DFT results

[r2SCAN+D3(BJ)] ZrCl2Br2 in P2/c: cell volume per atom = 30.4 Å³ per atom
[PET-OMat-S (machine-learned potential)] ZnWN2 in P63mc: cell volume per atom = 10.8 Å³ per atom
[rev-vdW-DF2] Sn2Bi2Te3Se3 in P-1, 2 + 2 superlattice: cell volume per atom = 30.5 Å³ per atom
[HSE06] Nb5RuSi2 in P-4m2: cell volume per atom = 15.7 Å³ per atom